First-principles data

Q: What does CCSD(T)-corrected RPA+rSE//r2SCAN+rVV10 give for acetic acid adsorbed on α-cristobalite SiO2(101) with 4.9 Si-CH3 per nm² (adsorbed as the whole molecule, 0.61 per square nanometre) (remark: not checked against measurements)?
A: The E_slab+ads − E_slab − E_ads,free is -0.45 eV.